{"compound": "AlCo2Si", "space_group": "No. 225", "system": "As-on-Si substitution, 1 in every 8 substituted", "method": "optPBE-vdW", "DOS within ~0.4 eV of E_F [states/eV per atom]": 0.461, "spin polarization P close to the Fermi level [%]": 10.26, "total spin moment m_s of the cell [Bohr magnetons]": 9.963, "maximum spin magnetic moment on a single atom [Bohr magnetons]": 0.661}
{"compound": "Pd2Si", "space_group": "No. 157", "system": "As-on-Si substitution (site 2 of 2), 1 in every 9 substituted", "method": "vdW-DF-C09", "remark": "doubtful: it includes the strain energy of another functional's geometry", "substitution energy [eV]": 0.93}
{"compound": "Zn2Hg2MgSe5", "space_group": "No. 119", "system": "Cu-on-Zn substitution, 1 in every 10 substituted", "method": "DFT-PBEsol", "substitution energy [eV]": 1.50}
{"compound": "Pt2Sc3(10-10) surface", "space_group": "No. 164", "system": "thickness t = 7.9 Å", "method": "SCAN+rVV10", "DOS within ~0.2 eV of E_F [states/eV per atom]": 0.763}
{"compound": "In2AlSb3", "space_group": "Pmmn", "system": "(100) surface, 10.0 Å film", "method": "DFT-HSE06", "DOS within ~0.2 eV of E_F [states/eV per atom]": 0.287}
{"compound": "InTeI", "space_group": "No. 12", "system": "S-on-I substitution, 1 in every 12 substituted", "method": "r2SCAN+D3(BJ)", "lattice constant a [angstrom]": 15.85, "b-axis length [angstrom]": 4.384, "c [angstrom]": 7.573, "mean distance between the dopant and the closest atom [angstrom]": 2.402, "relative change in mean atomic volume [%]": -0.882}
{"compound": "Rb2SrZn2Se2S2", "space_group": "Cm", "method": "DFT-HSE06", "remark": "doubtful: it includes the strain energy of another functional's geometry", "Rb2SrZn2S4–Rb2SrZn2Se4 mixing energy (C2/m endmembers as reference) [meV per atom]": 4.753}
{"compound": "InCuSc", "space_group": "No. 194", "method": "PET-OMat-S (machine-learned potential)", "remark": "without LO-TO splitting", "highest optical phonon frequency at Γ [cm⁻¹]": 253}